Simulation summary

| Compound | Case | Functional | As-Ge distance at the transition state (a bond that the reaction forms) [Å] | Cl-Ge distance at the transition state (a bond that the reaction forms) [Å] | As-Cl distance at the transition state (a bond that the reaction breaks) [Å] | Lower bound on the transition state's imaginary frequency [cm-1] |
|---|---|---|---|---|---|---|
| otherwise H-saturated Ge(110) | reaction AsCl3(g) → AsCl2* + Cl* (dissociative adsorption) at two bonded surface atoms (bare Ge and bare Ge), 1.36 nm² surface cell | r²SCAN+rVV10 | 2.84 | 2.51 | 2.45 | 81 |